Simulation summary

Task: estimate the vdW-DF3-opt1 result for HgAsP (P3m1).
Answer: heat of formation 0.1 eV atom⁻¹

Task: estimate the GFN1-xTB (tight binding) result for Ga$_3$AlNP$_3$ (Amm2).
Answer: softest optical mode frequency at q = 0 (negative if unstable) 68.48 1/cm

Q: What does LDA give for Sc$_6$ZrTiO$_2$ (Cm)?
A: The density of states within about 0.2 eV of the Fermi energy is 1.212 states/eV per atom.

Q: What does OFR2 give for Y$_2$Pd$_3$ZnSi$_4$ (P-4m2) (biaxially strained by -1% in the (001) plane)?
A: The density of states within about 0.2 eV of the Fermi energy is 0.311 states/eV per atom and the avg. in-plane stress (+ = tension) is -0.316 GPa.

Q: What does LDA give for ZnSbAs (P3m1) (biaxially strained by -4.5% in the (0001) plane)?
A: The V/N is 20 Å³/atom.

Q: What does PBEsol give for TaWRh$_4$Ni$_2$ (P1)?
A: The V/N is 13 Å³/atom.

Task: estimate the WC result for YScTl$_2$Se$_4$ (P2/m) (remark: doubtful: it includes the strain energy of another functional's geometry).
Answer: heat of formation -1.3 eV atom⁻¹

Q: What does BEEF-vdW give for IrNiAg2Al6 (Amm2)?
A: The density of states within about 0.2 eV of the Fermi energy is 0.240 states/eV per atom.

Q: What does PBEsol+D3 give for As$_2$S$_2$Se (R3m)?
A: The theoretical direct band gap is 0.771 eV.

Q: What does HSE06 give for Ga$_2$Al$_2$NP$_3$ (Cm) (biaxially strained by +1% in the (100) plane)?
A: The V/N is 18 Å³/atom.

Q: What does r2SCAN give for MnMoP2 (P63/mmc)?
A: The heat of formation is -0.6 eV atom⁻¹.

Task: estimate the PBEsol result for CoNiInSb (Pmma) (-3% biaxial strain in the (100) plane).
Answer: density of states within about 0.2 eV of the Fermi energy 0.773 states/eV per atom, highest spin magnetic moment among all atomic sites 0.000 μB, strain energy per atom 8.094 meV per atom and avg. in-plane stress (+ = tension) -2.592 GPa

Task: estimate the SCAN result for Cs6TaNbTe8 (P-43m).
Answer: V/N 49 Å³/atom

Q: What does PET-OMat-S (machine-learned potential) give for Zr$_8$Ru$_3$Pd (P4/mmm)?
A: The C44 is 51.26 GPa, the Voigt-Reuss-Hill Poisson ratio ν$_{VRH}$ is 0.318, the polycrystalline P-wave velocity is 4.956 km s⁻¹, the transverse wave speed c$_T$ in a polycrystalline solid is 2.563 km s⁻¹ and the θ$_D$ from elastic constants is 317.7 K.

Q: What does MACE-MPA-0 (machine-learned potential) give for MoRu$_2$Co (Cmcm) (remark: without LO-TO splitting)?
A: The highest phonon wavenumber at q = 0 (without LO–TO splitting) is 209 1/cm.

Q: What does MACE-MPA-0 (machine-learned potential) give for Pb$_2$SnHf$_3$O$_9$ (Cmmm)?
A: The V/N is 14 Å³/atom.